First-principles data

| Crystal | Case | Functional | Remark | Hf 4f7/2 core-level shift referenced to Hf bound to 4 N in gaseous TDMAH [eV] |
|---|---|---|---|---|
| (-111)-oriented monoclinic HfO2 after surface hydroxylation (2.3 × 10¹⁴ terminal and 2.3 × 10¹⁴ bridging OH groups/cm²) | Hf atom (in C6H18HfN3O3; bonded to 3 N and O, and to 2 O of the surface) of the adsorbed product of the step O-Hf(NMe2)3* + O3 → O-Hf(NMe2)2(NMeCH2-OOOH)* (earlier: Hf(NMe2)4 binds at O-H and loses NMe2 as HNMe2), coverage 0.76 × 10¹⁴ cm⁻² | HSE06 ΔSCF on r²SCAN+rVV10 geometries | not checked against measurements; the product may have lower forms; less sure for a transition metal in a compound | 0.43 |